Calculated properties

## ZrVIrSi2 [I-4m2]
GGA-PBEsol results
ΔE_f: -0.7 eV atom⁻¹

## Mg2CoBiO6 [Cmcm]
PBE+U results
ΔE_f: -1.9 eV atom⁻¹

## In4PAs3 [P-4m2]
GGA-PBEsol results
ΔE_f: -0.2 eV atom⁻¹

## InAl2NP2 [I-4m2]
PBE+D3 results
remark: doubtful: it includes the strain energy of another functional's geometry
ΔE_f: -0.5 eV atom⁻¹

## Au5Sb [R32]
GGA-PBE results
ΔE_f: 0.0 eV atom⁻¹

## Hg3S2Se [I-4m2]
GGA-PBEsol results
ΔE_f: -0.2 eV atom⁻¹

## AgSn [P3m1]
r²SCAN+D3(BJ) results
remark: doubtful: it includes the strain energy of another functional's geometry
ΔE_f: 0.2 eV atom⁻¹

## KSc2AgS4 [P2/m]
GGA-PBEsol results
ΔE_f: -1.5 eV atom⁻¹

## LaYAu2Bi4 [P4mm]
MACE-MPA-0 (machine-learned potential) results
ΔE_f: -0.6 eV atom⁻¹

## ScVNi2 [P4/mmm]
GGA-PBEsol results
ΔE_f: -0.2 eV atom⁻¹

## RuCoNi2 [P-6m2]
TPSS results
remark: doubtful: it includes the strain energy of another functional's geometry
ΔE_f: 0.1 eV atom⁻¹

## ThPtPb [P-62m]
PET-OMat-S (machine-learned potential) results
ΔE_f: -0.8 eV atom⁻¹

## Sc2O3 [P-421c]
MACE-MPA-0 (machine-learned potential) results
ΔE_f: -3.5 eV atom⁻¹
experiment: Sc2O3 (C-type (bcc), Ia-3): formation enthalpy -1909 kJ/mol (298.15 K)

## GeSi5 [P2/m]
PW91 results
remark: doubtful: it includes the strain energy of another functional's geometry
ΔE_f: 0.0 eV atom⁻¹

## KLaSn2O6 [P4/mmm], relaxed from the Cm phase
MACE-MPA-0+D3(BJ) (machine-learned potential) results
ΔE_f: -2.4 eV atom⁻¹

## keatite (SiO2)
SevenNet-l3i5 (machine-learned potential) results
ΔE_f: -2.8 eV atom⁻¹
experiment: SiO2 (alpha quartz, P3121): formation enthalpy -910.94 kJ/mol, or -3.1471 eV/atom

## wurtzite SiGe [P63mc]
r²SCAN results
ΔE_f: 0.0 eV atom⁻¹

## PbGeAs2 [R3m]
r²SCAN+D3(BJ) results
ΔE_f: 0.1 eV atom⁻¹

## ReMoO6 [Amm2]
DFT-LDA results
remark: doubtful: it includes the strain energy of another functional's geometry
ΔE_f: -2.0 eV atom⁻¹

## orthorhombic GeS2
r²SCAN results
remark: doubtful: it includes the strain energy of another functional's geometry
ΔE_f: -0.4 eV atom⁻¹
experiment: GeS2 (phase not stated): formation enthalpy -125.4 kJ/mol (298 K)

## Sr3Sn2O7 [Cmcm]
r²SCAN results
ΔE_f: -2.6 eV atom⁻¹

## YAlO3 [R3m]
GGA-PBEsol results
ΔE_f: -3.3 eV atom⁻¹
experiment: YAlO3 (perovskite, Pnma): formation enthalpy -1813.4 kJ/mol (298 K)

## PbSi2C2Sn [P3m1]
GGA-PBE results
remark: doubtful: it includes the strain energy of another functional's geometry
ΔE_f: 0.1 eV atom⁻¹

## BePbS2 [P4/mmm]
PET-OMat-S (machine-learned potential) results
ΔE_f: 0.0 eV atom⁻¹